We ran RPBE//r2SCAN+rVV10 on the removal of one surface atom as SiF(g) on initially bare Si(100), with buckled dimers (p(2×2)), after adsorbing 5.1 F per nm² (1.18 nm² cell) (remark: not checked against measurements; an upper bound) and found that its removal energy at the easiest site found, with any ligands taken from the surface is 5.06 eV.